Simulation summary

zinc-blende InP [F-43m], Si on In's site next to a vacancy of P, charge +1, spin 1/2, about Cs symmetry, nucleus: P with 4 In at 2.55 to 2.57 Å, 6.28 Å from the atom with the most spin, mean of 2 alike
functional: HSE
Voronoi spin population of the atom: 0.018 electrons
s-orbital spin population in the atom's PAW sphere: 0.002 electrons
PAW-sphere p spin population of the atom: 0.009 electrons

the gas-phase dissociative ionization e⁻ + ZrCl3(dmae) → ZrCl3⁺ + dmae + 2 e⁻, dmae: 2-dimethylaminoethoxo
functional: r²SCAN-D4//ωB97X-D3(BJ)
remark: not checked against measurements
thermochemical reaction threshold ΔE(0 K): 12.98 eV